Simulation summary

Formula, Theory, Work of separation [J/m^2], Minimum atom–atom distance between film and substrate [Å], Dipole-induced potential shift at the interface [eV]
orthorhombic PbBi2S4(001)/tetragonal CuInSe2(110) interface, r²SCAN+rVV10, 0.460, 2.30, -0.0627